DFT results

Task: estimate the DFT-PBE result for the manganese zirconium oxide MnZrO3 (R3c, no. 161) (remark: not the ground state; doubtful).
Answer: hole mass (harmonic mean over directions) 2.785 m_e

Q: What does DFT-PBEsol give for Ge2SnN4 (R3m) (remark: doubtful)?
A: The hole mass (harmonic mean over directions) is 1.150 m_e.

Q: What does DFT-r2SCAN give for W2Te3S (Cm)?
A: The hole mass (harmonic mean over directions) is 1.325 m_e.

Task: estimate the DFT-PBE result for rock-salt BaO (Fm-3m).
Answer: hole mass (harmonic mean over directions) 1.071 m_e

Task: estimate the GLLB-SC result for ordered MgGe0.5Si0.5N2 (Pc, no. 7).
Answer: hole mass (harmonic mean over directions) 2.054 m_e

Q: What does DFT (LDA) give for ordered Mg0.6Cd0.2Hg0.2S0.2Se0.8 (Pm, no. 6)?
A: The hole mass (harmonic mean over directions) is 0.229 m_e.

Task: estimate the vdW-DF-cx result for TaNO (C2/m) (remark: doubtful).
Answer: hole mass (harmonic mean over directions) 1.097 m_e

Task: estimate the DFT-PBE result for the lanthanum scandium aluminum oxide La2ScAlO6 (R-3, no. 148) (remark: doubtful).
Answer: hole mass (harmonic mean over directions) 1.006 m_e